Computed values

## LiSr<sub>2</sub>CuO<sub>4</sub> (space group No. 123), on the lattice of LiSr2AgO4
SevenNet-l3i5 (machine-learned potential) results
elastic constant C<sub>44</sub>: 31.81 GPa
ν<sub>H</sub>: 0.238
polycrystalline longitudinal sound velocity: 5.183 km s⁻¹
v<sub>t</sub> (polycrystal): 3.041 km s⁻¹
elastic Debye temperature θ<sub>D</sub>: 412.6 K

## Na<sub>2</sub>SnBrI<sub>3</sub> (space group No. 107)
r²SCAN results
average electron effective mass: 0.17 m_0